crystal & space group & method & result \\
\hline
Ca4Sb2S & I-42d & r2SCAN+rVV10 and r2SCAN & frequency ω of the strongest infrared-active mode 200 cm^-1; absolute infrared intensity of the most intense band 476 km/mol; total integrated IR intensity 2753 km/mol; max. polar LO freq. 257 cm^-1 \\
PtVO4 & I41md & HSE06 & electronic contribution to the dielectric constant 8.09; index of refraction (n) 2.84; linear birefringence 0.220; sub-bandgap reflectance 0.230; electronic polarisability 10.4 Å³ per formula unit \\